DFT results

## Zn₄In₃HgAl₄ (space group I4mm)
r2SCAN results
crystallographic density Dx: 6.715 g/cm^3
mean distance to the closest neighbouring atom: 2.675 angstrom
length of lattice vector a: 5.679 angstrom
lattice constant c: 14.02 angstrom
mean In–neighbor distance (13 nearest neighbors): 3.170 angstrom
mean Hg–neighbor distance (13 nearest neighbors): 3.176 angstrom

## ZnPbBiSb (space group Cc)
r2SCAN results
crystallographic density Dx: 7.267 g/cm^3
mean distance to the closest neighbouring atom: 2.731 angstrom
length of lattice vector a: 9.165 angstrom
lattice parameter b: 9.174 angstrom
lattice constant c: 7.981 angstrom
conventional unit cell angle β: 124.7 °

## TaSi₃Ge₄ (space group R3m)
r2SCAN results
crystallographic density Dx: 5.205 g/cm^3
mean distance to the closest neighbouring atom: 2.417 angstrom
length of lattice vector a: 3.907 angstrom
lattice constant c: 40.23 angstrom
average nearest-neighbor distance at the 4-coordinate Ta site: 2.542 angstrom

## K₂CdThTe₂S₂ (space group P2/m)
r2SCAN results
crystallographic density Dx: 4.769 g/cm^3
mean distance to the closest neighbouring atom: 2.990 angstrom
length of lattice vector a: 7.836 angstrom
lattice parameter b: 4.255 angstrom
lattice constant c: 8.254 angstrom
conventional unit cell angle β: 110.2 °

## CuNiZn₂ (space group P4/mmm)
r2SCAN results
crystallographic density Dx: 8.732 g/cm^3
mean distance to the closest neighbouring atom: 2.511 angstrom
length of lattice vector a: 2.670 angstrom
lattice constant c: 6.750 angstrom
average nearest-neighbor distance at the 12-coordinate Cu site: 2.607 angstrom

## HfSSe (space group P21/m)
r²SCAN+rVV10 results
crystallographic density Dx: 6.686 g/cm^3
mean distance to the closest neighbouring atom: 2.578 angstrom
length of lattice vector a: 6.099 angstrom
lattice parameter b: 3.691 angstrom
lattice constant c: 6.388 angstrom
conventional unit cell angle β: 90.73 °

## rhombohedral BiAlO₃
r2SCAN results
crystallographic density Dx: 8.473 g/cm^3
mean distance to the closest neighbouring atom: 1.956 angstrom
length of lattice vector a: 5.373 angstrom
lattice constant c: 13.36 angstrom
average nearest-neighbor distance at the 6-coordinate Bi site: 2.413 angstrom
observed: density 8.201 g/cm³ (perovskite, from unit-cell volume), a = 5.375, c = 13.393 Å (trigonal)

## Pd3Ga (space group Pm-3m)
r2SCAN results
crystallographic density Dx: 11.02 g/cm^3
mean distance to the closest neighbouring atom: 2.747 angstrom
length of lattice vector a: 3.885 angstrom
average nearest-neighbor distance at the 12-coordinate Ga site: 2.747 angstrom

## Sc₂S₂Te (space group P-3m1)
r2SCAN results
crystallographic density Dx: 4.078 g/cm^3
mean distance to the closest neighbouring atom: 2.665 angstrom
length of lattice vector a: 4.228 angstrom
lattice constant c: 7.407 angstrom
average nearest-neighbor distance at the 4-coordinate Sc site: 2.576 angstrom

## B₃Al₃P₂Sb₄ (space group P3m1)
r2SCAN results
crystallographic density Dx: 4.579 g/cm^3
mean distance to the closest neighbouring atom: 2.315 angstrom
length of lattice vector a: 3.217 angstrom
lattice constant c: 26.80 angstrom
average nearest-neighbor distance at the 4-coordinate B site: 2.080 angstrom

## Ti3S2Se4 (space group P-3m1)
r²SCAN+rVV10 results
crystallographic density Dx: 4.581 g/cm^3
mean distance to the closest neighbouring atom: 2.506 angstrom
length of lattice vector a: 3.495 angstrom
lattice constant c: 17.94 angstrom
average nearest-neighbor distance at the 6-coordinate Ti site: 2.506 angstrom

## GdSc4 (space group I4/mmm)
PBEsol results
remark: not the ground state
crystallographic density Dx: 4.507 g/cm^3
mean distance to the closest neighbouring atom: 3.225 angstrom
length of lattice vector a: 3.284 angstrom
lattice constant c: 23.03 angstrom
average nearest-neighbor distance at the 12-coordinate Gd site: 3.333 angstrom

## TaNb₂N (space group Cmmm)
r2SCAN results
crystallographic density Dx: 10.62 g/cm^3
mean distance to the closest neighbouring atom: 2.152 angstrom
length of lattice vector a: 4.596 angstrom
lattice parameter b: 8.810 angstrom
lattice constant c: 2.942 angstrom
average nearest-neighbor distance at the 2-coordinate Nb site: 2.104 angstrom

## Al₂S₂Te (space group I4₁md)
r2SCAN results
crystallographic density Dx: 3.167 g/cm^3
mean distance to the closest neighbouring atom: 2.338 angstrom
length of lattice vector a: 7.112 angstrom
lattice constant c: 10.19 angstrom
mean Te–neighbor distance (2 nearest neighbors): 2.564 angstrom

## Ca₄N₂HCl (space group R-3m)
r2SCAN results
crystallographic density Dx: 2.675 g/cm^3
mean distance to the closest neighbouring atom: 2.514 angstrom
length of lattice vector a: 3.605 angstrom
lattice constant c: 37.19 angstrom
mean first-shell distance ⟨R⟩ for the Ca site: 2.500 angstrom

## KGaH₄ (space group F-43m)
r2SCAN results
crystallographic density Dx: 1.925 g/cm^3
mean distance to the closest neighbouring atom: 1.820 angstrom
length of lattice vector a: 7.302 angstrom
average nearest-neighbor distance at the 12-coordinate K site: 3.028 angstrom